crystal	symmetry	system	method	remark	result	expt.
Ti4C3N	R-3m, no. 166	-	SCAN	-	DOS near E_F (about ±0.2 eV) 0.192 states/eV per atom	-
VTaSe5	I4mm, no. 107	at 2 GPa	PBE	doubtful	maximum local spin moment 0.225 μ_B	-
SnSe2	Ibam, no. 72	-	PBE+D3(BJ)	-	calculated energy band gap 0.96 eV	SnSe2 (P-3m1): band gap = 1.05 eV (approximate value)
Cu3NiRu2	P-3m1, no. 164	-	MACE-MPA-0 (machine-learned potential)	-	cell volume per atom 12.6 Å^3/atom	-